Calculated properties

Crystal & Space group & System & Functional & Result \\
\hline
CaCoNiGe$_{2}$ & I$\bar{4}$m2 & - & HSE & theoretical VBM–CBM gap 0.0 eV \\
SnGeSeTe & R3m & +1% isotropic strain within the (10$\bar{1}$0) plane & MACE-MPA-0 (machine-learned potential) & volume per atom 29 Å3/atom \\
BaCu2O2 & I41/amd & - & GGA-PBEsol & m$_{h}$* (harmonic average over directions) 0.859 m_0 \\
Mo$_{5}$Al$_{2}$C$_{3}$ & R$\bar{3}$m & in the V$_{5}$Al$_{2}$C$_{3}$ lattice & GGA-PBEsol & density of states N(E) averaged over approximately E$_{F}$ ± 0.2 eV 0.601 states/eV per atom \\
MnCo$_{2}$Pt$_{8}$ & C2/m & - & MACE-MPA-0 (machine-learned potential) & lowest optical phonon frequency at Γ (imaginary shown as negative) 75.43 cm^-1 \\
Zr$_{3}$Sc$_{3}$Rh$_{4}$In$_{6}$ & Amm2 & under an applied pressure of 4 GPa & GGA-PBEsol & density of states N(E) averaged over approximately E$_{F}$ ± 0.4 eV 0.574 states/eV per atom \\
Sc$_{2}$S$_{3}$ (scandium(III) sulfide) & Fddd & - & GGA-PBEsol & median of the energy distribution of optical transitions 4.060 eV \\
BaLa$_{5}$Te$_{8}$ & I$\bar{4}$ & - & HSE & theoretical VBM–CBM gap 0.0 eV \\
AlMnSb2O8 & Cmmm & - & r²SCAN & formation energy -2.1 eV atom⁻¹ \\
SrAg3 & P63/mmc & - & SOGGA & volume per atom 23 Å3/atom \\
Ba$_{2}$LaTaO$_{6}$ & C2/m & - & CHGNet 0.3.0 (machine-learned potential) & volume per atom 17 Å3/atom \\
Ca2Au2Cu3 & C2/m & - & r²SCAN & density of states N(E) averaged over approximately E$_{F}$ ± 0.2 eV 0.286 states/eV per atom \\